First-principles data

sodium tin trichloride [Cm] / WC (remark: doubtful: it includes the strain energy of another functional's geometry) / heat of formation: -1.35 eV/atom
TiFePb2O6 [Fm-3m] / LAK (remark: doubtful: it includes the strain energy of another functional's geometry) / heat of formation: -2.02 eV/atom